Calculated properties

compound & case & theory & remark & result \\
\hline
Cu2O(100) with 5.6 bridging OH per nm² (a model of copper's native oxide), carrying the product of CoCp(CO)2 → C7H4CoO2* + H* (by C-H scission) & reaction Co(CO)2(C5H4)* + H2 → Co(CO)(C5H4)(H2)* + CO (with the co-reactant's H-H bond parted), simulation cell cross-section 1.43 nm² & rev-vdW-DF2//r2SCAN+rVV10 & not checked against measurements; the precursor's own reaction is doubtful & energy of the adsorbed products relative to the separated reactants 0.84 eV; ΔE_rxn (separated reactants → separated products) 1.05 eV; energy of the separated products relative to the separated reactants, with surface annealing 0.97 eV; product desorption energy 0.22 eV \\
clean Pt(111) & reaction C2H3O2* + H2O → AcOH + OH* at a full inhibitor layer of acetic acid (bound by AcOH → C2H3O2* + ½ H2; 7.2 per nm²), 10 Pa gas pressure, 1.67 nm² cell & transition-state theory on r2SCAN+rVV10 & this method missed its lab check on layers' densities and losses; a higher saddle may lie on the way & decadic logarithm of the reverse reaction rate constant, k in s⁻¹, at 250 °C 7.4; log10 of the reactive sticking probability at 250 °C -7.0 \\
clean Ru(0001) & reaction Hf(NMe2)4 → Hf(NMe2)3* + NMe2* (Hf(NMe2)4 = tetrakis(dimethylamido)hafnium) at a full inhibitor layer of butyltrihydroxysilane (bound by Si(nBu)(OH)3 → SiC4H11O3* + ½ H2; 5.1 per nm²), less one molecule per cell,, simulation cell cross-section 1.57 nm² & optB88-vdW//r2SCAN+rVV10 & not checked against measurements; from a constrained structure, not a true saddle; the reference layer relaxed to a lower form & transition-state energy relative to the separated reactants 3.49 eV; activation barrier relative to the adsorbed state 4.32 eV; transition-state destabilization by the inhibitor (positive if raised), inhibited minus uninhibited surface at their respective best sites 6.05 eV \\
clean Co(0001) & reaction [C4H9O3P]H* + MoCl5 → [C4H9O3P]MoCl4* + HCl at a full inhibitor layer of butylphosphonic acid (bound by BuPO3H2 → PC4H10O3* + ½ H2; 5.4 per nm²), 10 Pa gas pressure, 1.47 nm² cell & transition-state theory on r2SCAN+rVV10 & not checked against measurements; from a constrained structure, not a true saddle; the adsorbed precursor is ionized, so this holds only at about one per cell; with estimated vibrations & log10(ν / s⁻¹) of the reaction out of the adsorbed state at 400 °C 12.1; log10(k/s⁻¹) from the adsorbed state at 400 °C -19.4 \\
pristine (100) surface of TiN & Mo(CO)6 adsorbed on a full inhibitor layer of aniline (bound by aniline → C6H6N* + ½ H2; 4.5 per nm²), less one molecule per cell,, 10 Pa gas pressure, 1.78 nm² cell & transition-state theory on r2SCAN+rVV10 & not checked against measurements; its electronic state is in doubt; with estimated vibrations & log10 of the equilibrium fractional coverage by the intact molecule at 250 °C, ignoring reactions -7.2 \\
clean Cu(110) & MoCl5 adsorbed on a full inhibitor layer of aniline (bound by aniline → C6H6N* + ½ H2; 3.7 per nm²), less one molecule per cell,, simulation cell cross-section 1.08 nm² & transition-state theory on r2SCAN+rVV10 & not checked against measurements; with estimated vibrations & molecular desorption activation energy from the local Arrhenius slope at 400 °C 3.80 eV; log10 of the desorption prefactor of the molecularly adsorbed species in s⁻¹ at 400 °C 18.3; log10 k_des (k_des in s⁻¹) for desorption of the intact molecule at 250 °C -18.3; log10 k_des (k_des in s⁻¹) for desorption of the intact molecule at 400 °C -10.1; log10 k_des (k_des in s⁻¹) for desorption of the intact molecule at 550 °C -5.0 \\
clean W(110) & reaction C3H7O* + H2O → iPrOH + OH* at a full inhibitor layer of isopropanol (bound by iPrOH → C3H7O* + ½ H2; 4.0 per nm²), simulation cell cross-section 1.48 nm² & RPBE//r2SCAN+rVV10 & r2SCAN+rVV10 missed its lab check on layers' densities and losses & energy of the adsorbed products relative to the separated reactants 0.08 eV; ΔE_rxn (separated reactants → separated products) -0.34 eV; energy of the separated products relative to the separated reactants, with surface annealing -0.48 eV; product desorption energy -0.42 eV \\
Si(100)-(2×1), with one H on each dimer atom, carrying the product of Si-H* + MoO2Cl2 → Si-MoO2Cl* + HCl (with one of its O inserted into a bond of the surface) & reaction MoOCl(μ-O)* + H2 → MoHO(μ-O)* + HCl, simulation cell cross-section 1.18 nm² & rev-vdW-DF2//r2SCAN+rVV10 & not checked against measurements; a barrierless path may exist; a lower path may exist; a spin crossing wasn't calculated; the precursor's own reaction is doubtful & activation barrier relative to the adsorbed state 1.38 eV \\
Ru(0001) surface covered by disordered RuO2 with 3.8 OH/nm² (Ru native-oxide model) & tricarbonyl(trimethylenemethane)ruthenium adsorbed on a full inhibitor layer of acetylacetone (enol) (bound by Hacac + OH* → C5H7O2* + H2O; 2.5 per nm²), less one molecule per cell,, simulation cell cross-section 1.57 nm² & r2SCAN+rVV10 & not checked against measurements; one patch of a glass that a learned potential made & non-dissociative adsorption energy (negative if bound) -0.89 eV \\
amorphous HfO2 film surface with an areal OH density of 6.7/nm² & tetrakis(dimethylamido)hafnium adsorbed on a full inhibitor layer of pinacolborane (bound by HBpin + H* → BC6H12O2* + H2; 3.3 per nm²), less one molecule per cell,, simulation cell cross-section 1.19 nm² & transition-state theory on optB88-vdW//r2SCAN+rVV10 & not checked against measurements; one patch of a glass that a learned potential made; with estimated vibrations & molecular desorption activation energy from the local Arrhenius slope at 250 °C 1.19 eV; log10 k_des (k_des in s⁻¹) for desorption of the intact molecule at 150 °C 5.0; log10 k_des (k_des in s⁻¹) for desorption of the intact molecule at 250 °C 7.7; log10 k_des (k_des in s⁻¹) for desorption of the intact molecule at 350 °C 9.5 \\
hydroxylated m-ZrO2(-111), bridging OH coverage 4.5 nm⁻² & reaction O-H* + Zr(NMe2)4 → O-Zr(NMe2)3* + HNMe2 (Zr(NMe2)4 = tetrakis(dimethylamido)zirconium) at a full inhibitor layer of butanethiol (bound by BuSH + OH* → C4H9S* + H2O; 3.0 per nm²), simulation cell cross-section 1.33 nm² & HSE06-D3(BJ)//r2SCAN+rVV10 & not checked against measurements; other bonds change too & energy of the adsorbed products relative to the separated reactants -1.10 eV; ΔE_rxn (separated reactants → separated products) -1.58 eV \\
a-Ta2O5 (4.7 OH nm⁻²) bearing O-Ru(cymene)(chd·H)* from O-H* + Ru(cymene)(chd) → O-Ru(cymene)(chd·H)* & reaction Ru(cymene)(chd·H)* + H2 → Ru(chd·H)(H2)* + cymene (with the co-reactant's H-H bond parted), simulation cell cross-section 1.27 nm² & ωB97M-V//r2SCAN+rVV10 & not checked against measurements; one patch of a glass that a learned potential made; the slab has a lower form & energy of the adsorbed products relative to the separated reactants 0.17 eV; ΔE_rxn (separated reactants → separated products) 1.37 eV; product desorption energy 1.21 eV \\